First-principles data

GaZn₃Ni₁₂N₃ (R3̄m) | linear response in LDA | maximum Stoner factor 0.71
Pd₂W (I4/mmm) | linear response in LDA | maximum Stoner factor 0.72